{"compound": "bare monoclinic HfO2(001)", "system": "Cl atom (bonded to Ta, and to 2 Hf of the surface) of intact adsorbed TaCl5, coverage 0.95 per nm²", "method": "r2SCAN+rVV10", "remark": "the surface is metastable, as it has a lower form; at best metastable, as a reacted form is lower", "interatomic distance between bonded Cl and Ta atoms [angstrom]": 2.49, "min. Cl-Hf bond length (to surface) [angstrom]": 2.80, "longest adsorbate–surface Cl–Hf bond [angstrom]": 2.98, "height relative to the topmost heavy atom of the surface before adsorption [angstrom]": 1.3}